GFN1-xTB (tight binding) run on TiSSe, sheet, +1.2% uniaxial strain in its plane, at right angles to a shortest lattice vector finished: energy difference ΔE with respect to the unstrained lattice = 0.528 meV per atom, uniaxial stress as force per unit width (positive for tension) = 0.490 N/m
MACE-MPA-0 (machine-learned potential) run on Al3 N8 Ta3 (space group Pm, no. 6), (001) plane strained biaxially by -0.75% finished: energy difference ΔE with respect to the unstrained lattice = 0.922 meV per atom, half-trace of the in-plane stress tensor (compression negative) = -1.520 GPa
PET-OMat-S (machine-learned potential) run on ordered Sc0.5Ga0.5N (space group R-3m, no. 166), (10-10) plane strained biaxially by +1% finished: energy difference ΔE with respect to the unstrained lattice = 1.987 meV per atom, half-trace of the in-plane stress tensor (compression negative) = 2.939 GPa
CHGNet 0.3.0 (machine-learned potential) run on C1 Ge1 Si2 (space group Cm, no. 8), (001) plane strained biaxially by -2% (remark: doubtful: it relaxed to a cell whose proportions differ from the given one's by over 8%) finished: energy difference ΔE with respect to the unstrained lattice = 6.471 meV per atom, half-trace of the in-plane stress tensor (compression negative) = -3.546 GPa
PET-OMat-S (machine-learned potential) run on Be1 Se2 Zn1 (space group P3m1, no. 156), applied [1-100]–[0001] shear of +1.5% finished: energy difference ΔE with respect to the unstrained lattice = 0.489 meV per atom, stress in shear = 0.497 GPa
rev-vdW-DF2 run on ordered W0.25Mo0.75Te2 (space group P-6m2, no. 187), (0001) plane strained biaxially by +1.2% finished: energy difference ΔE with respect to the unstrained lattice = 3.234 meV per atom, half-trace of the in-plane stress tensor (compression negative) = 1.742 GPa
DFT-LDA run on ordered W0.5Mo0.5S2 (space group P-6m2, no. 187), (0001) plane strained biaxially by -2% finished: energy difference ΔE with respect to the unstrained lattice = 14.13 meV per atom, half-trace of the in-plane stress tensor (compression negative) = -6.613 GPa
PET-OMat-S (machine-learned potential) run on CuPt-ordered In0.5Ga0.5Sb, (0001) plane strained biaxially by -2.25% finished: energy difference ΔE with respect to the unstrained lattice = 9.336 meV per atom, half-trace of the in-plane stress tensor (compression negative) = -2.048 GPa
DFT (PBEsol) run on ordered HfGe0.5Si0.5Te (space group P-4m2, no. 115), (001) plane strained biaxially by +3% (remark: doubtful) finished: energy difference ΔE with respect to the unstrained lattice = 3.261 meV per atom
rigid-ion Morse (force field) run on Mg5ZnO6 (space group C2/m), -0.75% biaxial strain in the (010) plane finished: energy difference ΔE with respect to the unstrained lattice = 1.146 meV per atom, half-trace of the in-plane stress tensor (compression negative) = -2.644 GPa
DFT (PBEsol) run on ordered K1.5Li1.5P0.5As0.5 (space group R3m, no. 160), (0001) plane strained biaxially by -0.8% finished: energy difference ΔE with respect to the unstrained lattice = 0.550 meV per atom, half-trace of the in-plane stress tensor (compression negative) = -0.275 GPa
DFT (PBEsol) run on Cd1 Cu2 Se4 Si1 (space group I-4, no. 82), +2.4% (001) biaxial strain, out-of-plane dimension fixed finished: energy difference ΔE with respect to the unstrained lattice = 10.51 meV per atom, half-trace of the in-plane stress tensor (compression negative) = 3.111 GPa